{"compound": "monoclinic BiSe2", "space_group": "C2/m", "method": "r2SCAN+D3(BJ)", "hole effective mass (harmonic mean over directions) [m0]": 0.245}